We ran DFT-PBEsol on ZnTe (space group #216) and found that its piezoelectric coefficient e_33 along the direction of its maximum is 0.10 C/m2, its piezoelectric charge coefficient d_33 along the direction of its maximum is 1.51 pC/N, its maximum longitudinal piezoelectric voltage coefficient is 14.8 mV m/N, its maximum shear piezoelectric coefficient is 2.6 pC/N, its hydrostatic piezoelectric coefficient d_h is 0.0 pC/N and its maximum thickness-mode coupling k_t² for longitudinal bulk acoustic waves is 0.1 %.